Simulation summary

| Crystal | Case | Functional | Length of the new P-Ga bond in the product [Å] | Length of the new H-As bond in the product [Å] |
|---|---|---|---|---|
| clean GaAs(111)A-2×2 | reaction PH2C(CH3)3(g) → PHC(CH3)3* + H* (dissociative adsorption; PHC(CH3)3 goes to the Ga atom and H to the As atom) at two bonded surface atoms (bare Ga and bare As), 1.66 nm² cell | r2SCAN+rVV10 | 2.34 | 1.51 |